First-principles data

1. HfO2 (space group Pca21), Ti migration by the interstitial mechanism, path: the lowest for long-range travel along one line, charge +4: DFT (r2SCAN) (remark: not checked against measurements) lowest principal value of the migration dipole tensor, P_saddle − ⟨P_ground⟩ with the ground state averaged over its orientations (positive when it dilates the lattice) -17.6 eV, middle principal value of the elastic dipole difference between the transition state and the orientational average of the ground state, positive for expansion -8.8 eV, ΔP_max, largest principal elastic dipole of the transition state after subtracting the orientation-averaged ground-state dipole (positive for dilatation of the crystal) 11.6 eV
2. a shorted capacitor of wurtzite AlN (0001) between Co-ended CoAl(001) electrodes, 8 cation planes thick, CsCl-type CoAl strained to fit the film, abrupt single-domain model: PBEsol with a finer k-mesh on r2SCAN+rVV10 geometries (remark: the same calculation in r2SCAN+rVV10 missed its lab check; includes any change in the interface's bonding) Φ_n(P away from electrode) − Φ_n(P toward electrode) 0.55 eV
3. AlMeCl2 adsorbed on Ru(0001), with a quarter layer of O in hcp hollows (2×2), adsorbed without dissociation, 0.99/nm²: vdW-DF2 (remark: not checked against measurements; counts from the monomer, though the vapour can be largely dimers) adsorption energy, defined as E(adsorbate/surface) − E(surface) − E(free adsorbate) -1.85 eV
4. elementary step C2* → 2C* on the (110) facet of W: optB88-vdW//rev-vdW-DF2 (remark: not checked against measurements) reaction energy for separately adsorbed reactants and products 0.24 eV
5. dried amorphous SiO2, with strained, exposed Si and 1.4 free OH per nm², P atom (in C4H10O3P; bonded to 3 O and C) of reacted BuPO3H2 (split into C4H10O3P (on Si) and H (on O)), coverage 0.69 per nm²: HSE06 ΔSCF on r2SCAN+rVV10 geometries (remark: not checked against measurements; one small patch, and a learned potential made the glass; the surface is metastable, as it has a lower form; other products may be lower) core-level P 2p3/2 binding-energy shift (relative to P bonded to 3 O and C in gaseous BuPO3H2) 0.40 eV
6. β-Si3N4 (space group P63/m), Pt on Si's site, net spin 0 μB at charge -2 and 1 μB at charge -3: DD-r2SCAN (remark: the spin is unsure; such values missed their lab check) vertical luminescence energy for conduction-band electron capture, initial defect charge -2 1.57 eV, vertical optical transition energy for electron ionization at q = -3 3.98 eV, vertical optical emission energy, defect to valence band, charge -3 before capture 2.97 eV, vertical photoionization energy for hole emission from charge state -2 5.38 eV
7. reaction Ti(N(CH3)2)* → Ti* + N(CH3)2* on Si-terminated C54-TiSi2(111): harmonic transition-state theory on rev-vdW-DF2 (remark: this method missed its lab check on barriers; the saddle has no imaginary mode on a rigid slab; the surface itself rearranges) log10 of the forward rate constant in s⁻¹ at 200 °C -1.6, log10 of the forward rate constant in s⁻¹ at 300 °C 0.6, log10 of the forward rate constant in s⁻¹ at 400 °C 2.2, base-10 logarithm of the per-site reverse rate constant in s⁻¹ at 300 °C and unit coverages 6.6
8. tungsten disilicide (space group I4/mmm), C11b, shear along [11̄1] on (110) superimposed on a constant 8 GPa hydrostatic pressure, remaining stresses relaxed, stress and strain zeroed at the hydrostatic state: DFT (r2SCAN) τ_true at shear strain γ = 1.4% 3.10 GPa, τ_true at shear strain γ = 3.5% 7.67 GPa, τ_true at shear strain γ = 7% 14.9 GPa, τ_true at shear strain γ = 10.5% 21.3 GPa, τ_true at shear strain γ = 14% 26.4 GPa, τ_true at shear strain γ = 17.5% 30.4 GPa
9. the gas-phase reaction WF6 + cyclo[OSiH2OSiH2] → W(OSiH2OSiH2F)F5, second reactant: a molecular model of a siloxane ring of two Si; surface modeled: silica: ωB97X-D3(BJ) entropy of activation at 298 K and 1 bar (singlet pathway, from separated reactants) -160.5 J/(mol K), vibrational zero-point component of Δ‡H on the singlet PES referenced to the separated reactants 6.2 kJ mol⁻¹
10. Ca₂HfO₄ in the Ruddlesden-Popper structure, (001) film at +2% biaxial strain, space group Pbca, the ideal Ruddlesden-Popper cell's axes a ≤ b, single domain at 0 K and fixed strain: DFT-LDA (remark: not checked against measurements) smallest principal component of the static permittivity tensor 13.2, intermediate principal static dielectric constant 23.0, maximum static dielectric eigenvalue ε_max 23.9
11. polar orthorhombic (Pca21) ZrO2 with Sr on 3.12% of the cation sites and W on 3.12% of the cation sites, stress-free, one quasi-random Zr30SrWO64 cell: DFT (r2SCAN) mean static k value at fixed strain 27.8, ε_11^S (static, a = long axis) 22.7, static dielectric tensor component ε_22 at constant strain 30.1, ε_cc(0) at fixed strain, c being the polar axis 30.5
12. bare Mo(110), ordered monolayer of the amine C6H7N (R-NH2 → RNH2*, R = phenyl), 4.77 molecules per nm², 2 per cell: rev-vdW-DF2 (remark: this kind of calculation missed its lab check; such tilts were far too large) mean chain tilt from the substrate normal 34 degrees